compound, space group, case, method, remark, interaction energy of the pair (negative for attraction) [eV]
Li₄Mn₂Br₇Cl, "Imm2, No. 44", dopants far apart, HSEsol, doubtful: it includes the strain energy of another functional's geometry, -0.002
SrHf14Si9, C2/m, middle pair, HISS, doubtful: it includes the strain energy of another functional's geometry, 0.066
Sn₃Ge₆Si₁₄P, "P1, No. 1", dopants far apart, r2SCAN, doubtful, 0.685
Mg₇CuSi₄, "Pm, No. 6", dopants far apart, r2SCAN, doubtful, -0.081